Computed values

We ran r2SCAN+rVV10 on the reaction O-SiH2(NEt2)* + H2O → O-SiH(NEt2)(OH)* + H2 (co-reactant's ligand exchange; following O-H* + SiH2(NEt2)2 → O-SiH2(NEt2)* + HNEt2; the grafted Si is bonded to one O of the surface) on (101) face of α-cristobalite (SiO$_{2}$) bearing 4.9 single silanols (≡Si–OH) per square nanometre (simulation box cross-sectional area: 1.63 nm2) and found that its saddle-point distance R(Si···O) of the bond formed in the reaction is 1.78 Å, its saddle-point distance R(H···O) of the bond formed in the reaction is 1.24 Å, its H–H separation in the transition state (bond formed in the reaction) is 0.97 Å, its interatomic O-H distance at the TS for the shorter of two bonds that break is 1.16 Å, its interatomic O-H distance at the TS for the longer of two bonds that break is 1.22 Å and its saddle-point distance R(Si···H) of the bond broken in the reaction is 1.67 Å.